Crystal; Case; Functional; Remark; κ_lat at 300 K with defect-induced IFC changes alone (defect mass set to zero) [W/m-K]
zinc-blende SiC; Fe at an interstitial site, neutral defect with 2 unpaired electrons, concentration 1 × 10²⁰ cm⁻³; HSE06 (partly with r2SCAN force constants) + T-matrix and Boltzmann transport; "the same calculation in r2SCAN missed its lab check; leaves out scattering by the defect's spin or reorientation; may not be converged in the phonon mesh; from a small supercell, whose images affect the defect strongly"; 261